Calculated properties

Task: estimate the r²SCAN result for ZnRh$_{3}$Zr$_{2}$ [P$\bar{3}$m1, trigonal].
Answer: density of states at the Fermi energy 0.68 per eV per atom